Calculated properties

compound & system & method & remark & result \\
\hline
the gas-phase reaction OsCp2 + HF → OsCpF + CpH & - & r2SCAN-D4//PBE0-D3(BJ) & not checked against measurements & reaction enthalpy ΔHr at T = 298 K 226.3 kJ/mol \\
H_i in amorphous InGaZnO4 with a low mass density of 4.75 g/cm³ & 168-atom cell, configuration 2, Fermi energy at the conduction band edge, ½H2 reference & HSE06 (relaxed in HSE06) & a learned potential made the glass; the activation energy is too high, to judge by measurements & formation plus migration energy for long-range diffusion, from the lowest-energy site, charge state +1 0.76 eV \\